Simulation summary

FeCu2Al4 (I4/mmm), Si substituting for Al, 1 in 20 | r2SCAN | lattice constant a 4.044 Å | lattice constant c 11.67 Å | mean distance from the doped site to its 11 nearest neighbours 2.630 Å | change in volume per atom -0.569 %
ordered Ga$_{0.75}$Al$_{0.25}$As$_{0.5}$Sb$_{0.5}$ (Pm), Zn substituting for Ga (site 3 of 3), substitution level 1/12 | r2SCAN | lattice constant a 7.196 Å | lattice constant b 4.157 Å | lattice constant c 7.280 Å | mean distance from the doped site to its 4 nearest neighbours 2.534 Å | change in volume per atom -0.435 %
YSeF (P-6m2), As substituting for Se, 5.56% As | r2SCAN | lattice constant a 3.970 Å | lattice constant c 4.025 Å | mean distance from the doped site to its 12 nearest neighbours 3.065 Å | change in volume per atom 0.237 %
Al$_2$Cu$_4$Y (I4/mmm), Ni substituting for Cu, substitution level 1/16 | r2SCAN | lattice constant a 6.340 Å | lattice constant c 5.106 Å | mean distance from the doped site to its 11 nearest neighbours 2.687 Å | change in volume per atom -0.422 %
Mg2GdAg (I4/mmm), Sn substituting for Mg, 1 in 16 | PBEsol | lattice constant a 4.943 Å | lattice constant c 7.023 Å | mean distance from the doped site to its 8 nearest neighbours 3.056 Å | change in volume per atom 0.587 %
CaSrNF (R3m), S substituting for F, substitution level 1/13 | r2SCAN | lattice constant a 3.652 Å | lattice constant c 18.14 Å | mean distance from the doped site to its 6 nearest neighbours 2.796 Å | change in volume per atom 2.393 %
MgTiTa2O8 (C2) | r2SCAN | lattice constant a 6.601 Å | lattice constant b 10.51 Å | lattice constant c 4.842 Å
RuMgCaH$_6$ (F-43m), Sr substituting for Mg, substitution level 1/8 | r2SCAN | lattice constant a 6.972 Å | mean distance from the doped site to its 12 nearest neighbours 2.584 Å | change in volume per atom 2.950 %
TiBaAs$_2$O$_8$ (P-3), Cl substituting for O (4-fold site), substitution level 1/24 | r2SCAN | lattice constant a 5.205 Å | lattice constant c 7.684 Å | mean distance from the doped site to its nearest neighbour 2.596 Å | change in volume per atom 4.426 %
Cs3Cl2Br (P-3m1) | r2SCAN | lattice constant a 5.025 Å | lattice constant c 12.31 Å
IrFeRuSi (F-43m) | PBEsol | lattice constant a 5.874 Å
LiNbO3-type MgTiO3 (R3c), Au substituting for Ti, 1 in 8 | r2SCAN | lattice constant a 5.091 Å | lattice constant c 13.79 Å | mean distance from the doped site to its 3 nearest neighbours 2.062 Å | change in volume per atom 1.244 %